Calculated properties

Crystal  Symmetry  Case  Theory  Cell volume per atom [Å³ per atom]
orthorhombic ordered Cd0.4Hg0.6S0.4Te0.6  Imm2  4.5 GPa  PET-OMat-S (machine-learned potential)  24.2
monoclinic In6NPAs4  Pm  -  r²SCAN  25.5
trigonal ordered Cd0.5Zn0.5Se0.25Te0.75  P3m1  -  MACE-MPA-0 (machine-learned potential)  31.7
monoclinic CsAgAu2Se2  C2/c  -  GGA-PBEsol  30.5
Ba2Sr2Zn  I4/mmm  +1.5% uniaxial strain along [100]  r²SCAN  49.1
monoclinic Ir4Mn  C2/m  -  r²SCAN  14.1
Cd2FeHgTe4  Pmm2  -  GGA-PBEsol  31.9
MoFe4Au  F-43m  -1% biaxial strain in the (001) plane  EAM (force field)  13.1
tetragonal YRh2B2C  I4/mmm  20 GPa  GGA-PBEsol  11.1
Mg4Hg4S7Se  P3m1  -  HSE06  24.8
monoclinic CrTa4NbB6  P2/m  -  HSE06  11.5
Cu2GeO3  Imm2  -  r²SCAN  11.8